First-principles data

Formula  Symmetry  Case  Method  Remark  Local moment on the Ru atom (charge -2, in its PAW sphere) [μB]
rhombohedral LaAlO3  R-3c  Ru on La's site  r²SCAN  the spin is unsure  2.79